Calculated properties

Crystal & System & Method & Remark & QCC C_Q for In-115 [MHz] \\
\hline
amorphous InGaZnO$_{4}$ quenched at 270 K/ps & In atom (bonded to 5 O; 3.35 Å from the defect) at an O vacancy (charge 0; the missing O was bonded to 2 Ga and 1 Zn; nearest metals Zn at 1.6 Å, Ga at 1.8 Å, Ga at 1.8 Å, Zn at 3.2 Å and In at 3.4 Å) & HSE06 on r²SCAN geometries & such values missed their lab check, which had only other elements; a learned potential made the glass & 200 \\